[r2SCAN meta-GGA] cubic TiS2 (Fd-3m), -2.4% uniaxial strain along [001]: density = 3.180 g/cm³, mean distance to the nearest neighbour = 2.412 Å, shortest distance from S to its first shell of neighbours = 2.412 Å, longest distance from S to its first shell of neighbours = 2.431 Å, mean transverse strain = 0.782 %; vs expt.: unstrained TiS2 (P-3m1): density = 3.22 g/cm³ (approximate)
[r2SCAN meta-GGA] RhTlS2 (R3m): density = 7.548 g/cm³, mean distance to the nearest neighbour = 2.592 Å, lattice constant a = 3.625 Å, lattice constant c = 21.54 Å, mean distance from the Tl site to its 16 nearest neighbours = 3.564 Å
[r2SCAN meta-GGA] SnNi5 (C2/m), opposite spins on successive (010) layers: density = 9.612 g/cm³, mean distance to the nearest neighbour = 2.460 Å
[r²SCAN+D3(BJ)] ordered WTe0.75Se1.25 (Cm): density = 9.310 g/cm³, mean distance to the nearest neighbour = 2.577 Å, lattice constant a = 27.78 Å, lattice constant b = 3.385 Å, lattice constant c = 5.845 Å, β of the conventional cell = 101.0 °